HSE06 gives S on P's site in zinc-blende BP (space group F-43m) (remark: further charges may be stable) a trap level Et − Ev (+1/0) of 1.91 eV and a trap depth Ec − Et (+1/0) of 0.06 eV. DD-RSH-CAM predicts that an aluminum dopant on a zinc site (AlZn) in Ag2ZnSnTe4 (space group I-4) has a trap level Et − Ev (+1/0) of 1.07 eV and a trap depth Ec − Et (+1/0) of 0.01 eV.